Calculations on the gas-phase reaction e + CoHCl2 → CoCl2 + H⁺ + 2e with ωB97M-V//ωB97X-D3(BJ) (remark: not checked against measurements) yield a thermochemical threshold energy at 0 K of 14.54 eV.
Calculations on a C atom (bonded to H, O and 2 C) of intact adsorbed iPrOH on TiN(100) (clean surface) (surface concentration Γ = 0.86 nm⁻²) with r2SCAN ΔSCF on r2SCAN+rVV10 geometries (remark: its lab check passed, but had no case like this; the hole is probably overscreened in this small cell) yield a core-level C 1s binding energy (from the Fermi level, calibrated to one measured line) of 288.08 eV.
With CCSD(T)//ωB97X-D3(BJ), we obtain for gaseous MoH(CO)3 (name: tricarbonylhydridomolybdenum) (remark: not checked against measurements) a vertical ionization energy of 8.10 eV, an adiabatic ionization energy of 7.15 eV, a vertical electron affinity of 2.39 eV, an adiabatic electron affinity of 3.15 eV and an anion vertical detachment energy of 3.55 eV.
Calculations on I-adatom-covered TiSi(210) (Si-terminated, axes b < c < a) (periodic surface cell of 0.97 square nanometres) with r2SCAN+rVV10//rev-vdW-DF2 (remark: not checked against measurements) yield a mean formation energy per adsorbate (8.2 per nm², against I2(g)) of -1.22 eV.